Calculated properties

crystal & case & theory & remark & quadrupole coupling C_Q of ¹⁷O [MHz] \\
\hline
low-density a-InGaZnO4 model with ρ = 5.24 g·cm⁻³ & O atom (bonded to 2 In and 2 Zn; 3.67 Å from the defect) at an O vacancy (charge 0; the missing O was bonded to 2 In and 2 Zn; nearest metals In at 1.7 Å, Zn at 1.9 Å, In at 2.1 Å, Zn at 2.1 Å and Ga at 3.4 Å) & LAK on r²SCAN geometries & such values missed their lab check; a learned potential made the glass; the sign means little, as η is near 1 & 2.27 \\